DFT results

formula	space group	case	theory	remark	result
ZrGaAl2	No. 123	neutral Zr(i) center, 32-atom supercell	DFT-r2SCAN	-	maximum host-atom displacement 2.806 Å
B2 CoAl	Pm-3m	-	PBEsol+SOC	-	D(E) averaged from about 0.4 eV below to about 0.4 eV above EF 0.478 states/eV per atom
In5GaP4As2	No. 8	-	DFT-PBEsol	-	cell volume per atom 25.4 A^3/atom
ordered Pt3Ge1.5Si0.5	No. 12	neutral V(Pt) center (next to 3 Ge, 4 Pt and 2 Si), 30-atom supercell	DFT (LDA)	-	D(E) averaged from about 0.4 eV below to about 0.4 eV above EF 0.358 states/eV per atom
CdHg2S3	Cc	(010) surface, 6.2 Å film	DFT-HSE06	-	electron affinity χ 4.18 eV
Tl2InWO3F3	No. 146	-	rSCAN	doubtful: it includes the strain energy of another functional's geometry	ΔHf -2.04 eV/atom
Ca2Zn4Ga3Si	No. 115	-	DFT-r2SCAN	-	D(E) averaged from about 0.4 eV below to about 0.4 eV above EF 0.286 states/eV per atom
SrMg5Sn2O	Cm	-	SevenNet-l3i5 (machine-learned potential)	-	cell volume per atom 21.5 A^3/atom
SiC3N4	No. 6	-	PET-MAD-S 1.6 (machine-learned potential)	-	cell volume per atom 7.4 A^3/atom
Zr5NbC6	No. 12	neutral V(C) center (site 2 of 2), relative to the pure elements, supercell of 36 atoms	DFT-HSE06	doubtful: it includes the strain energy of another functional's geometry	E_f 1.01 eV
Ta2RuSi2(001) surface	No. 12	t_film = 7.9 Å	DFT-HSE06	-	WF 4.23 eV
ordered Mg0.4Zn0.6S	No. 44	neutral V(Zn) center (site 2 of 2), relative to the pure elements, supercell of 30 atoms	DFT-r2SCAN	-	E_f 4.86 eV
Ta3B4	No. 71	Se(B) center (9-fold site), on 1 of 20 sublattice sites	DFT-r2SCAN	-	ΔE_sub 6.35 eV
Nb4BC	No. 43	-	DFT-r2SCAN	-	ΔHf -0.47 eV/atom
MnFe2F8(101) surface	No. 121	t_film = 13.0 Å	HISS	not the ground state; doubtful: this k-mesh is coarse for a metal	electron affinity χ 6.44 eV
Ag2CdSiSe2Te2	No. 5	-	DFT (LDA)	doubtful: it includes the strain energy of another functional's geometry	ΔHf -0.07 eV/atom
beta-ZrSi	Cmcm	-	DFT (LDA)	-	D(E) averaged from about 0.4 eV below to about 0.4 eV above EF 0.349 states/eV per atom
MgSnSi2O6	-	2D sheet	HSEsol	doubtful	ionisation energy 5.32 eV
Cd7SSe2Te4	No. 8	In(Cd) center (site 4 of 7), on 1 of 14 sublattice sites	PET-OMat-S (machine-learned potential)	-	ΔE_sub 0.53 eV
Au15AgIn4	No. 123	Sn(In) center (site 2 of 2), on 1 of 8 sublattice sites	MACE-MPA-0 (machine-learned potential)	-	ΔE_sub 0.35 eV
ScAgZnAl	F-43m	-	SevenNet-0 (machine-learned potential)	-	single-crystal elastic constant C11 84.27 GPa; single-crystal elastic constant C12 86.08 GPa; single-crystal elastic constant C44 14.93 GPa
TiMo2Si2C5	No. 156	-	DFT (LDA)	-	D(E) averaged from about 0.4 eV below to about 0.4 eV above EF 0.518 states/eV per atom
MnFe3Ni	I4mm	(110) surface, 7.9 Å film	SOGGA	-	WF 4.82 eV
hexagonal ZnSe	-	Ge(Zn) center, on 1 of 18 sublattice sites	DFT-r2SCAN	-	ΔE_sub 2.36 eV
BeZn4S5	R3m	(11-20) surface, 5.6 Å film	DFT-PBEsol	-	electron affinity χ 3.83 eV
NpPd3(0001) surface	No. 194	t_film = 7.1 Å	DFT-PBEsol	-	WF 4.04 eV
Mg2ZnSi	-	film, in (010) orientation,, roughly 8 angstroms thick, using the ordered phase's crystallographic axes	OFR2	-	D(E) averaged from about 0.2 eV below to about 0.2 eV above EF 0.452 states/eV per atom
LaCuO3	No. 74	neutral O(i) center, 40-atom supercell	DFT-PBEsol	-	D(E) averaged from about 0.4 eV below to about 0.4 eV above EF 0.382 states/eV per atom
ordered GeS0.5Te0.5(010) surface	No. 11	t_film = 4.0 Å	DFT-HSE06	-	ionisation energy 4.95 eV
NbMoSeTe3	No. 156	neutral Mo(Se) center, relative to the pure elements, supercell of 24 atoms	BEEF-vdW	doubtful: it includes the strain energy of another functional's geometry	E_f 4.13 eV
α-Ti3AlC2	-	S(C) center, on 1 of 16 sublattice sites	DFT (LDA)	doubtful: it includes the strain energy of another functional's geometry	ΔE_sub -0.52 eV
Zr6PdSe2	P-62m	-	PET-MAD-S 1.6 (machine-learned potential)	-	K0 128 GPa